First-principles data

NbTaSc2N4 [P3m1], +2.4% (11-20) biaxial strain, out-of-plane dimension fixed | PBE (remark: doubtful) | energy relative to the unstrained cell: 23.32 meV/atom